Crystal, Symmetry, Method, Formation energy [eV atom⁻¹]
CaMgScIn, F-43m, LDA, -0.32